According to r2SCAN, hexagonal Li8GeO6 in P6_3cm has a compression modulus of 81 GPa.

At the r2SCAN level, MgAg2Al in Fm-3m shows a compression modulus of 92 GPa.

At the r2SCAN level, orthorhombic LaMg2Ir in Cmcm shows a compression modulus of 63 GPa.

According to r²SCAN+rVV10, triclinic ordered Ba2GeTe2.5Se1.5 in P1 has a compression modulus of 29 GPa.

According to r²SCAN+U+rVV10, hexagonal Rb3Mo2Br9 in P6_3/mmc has a compression modulus of 16 GPa.

At the r²SCAN+rVV10 level, C16H18N2O in P-1 shows a compression modulus of 10 GPa.

According to r²SCAN+rVV10, Sr2SnTe3 in Immm has a compression modulus of 39 GPa.

According to r2SCAN, TbMnSi in Pnma has a compression modulus of 84 GPa.

According to r2SCAN, Sr2PdAuAl4 in Amm2 has a compression modulus of 57 GPa.

At the r2SCAN level, monoclinic Y6ScZn2 in C2/m shows a compression modulus of 48 GPa.

According to r2SCAN, orthorhombic Sc5MgIr6 in Immm has a compression modulus of 176 GPa.

According to r2SCAN, orthorhombic Zn3Sn2O7 in Cmc2_1 has a compression modulus of 184 GPa.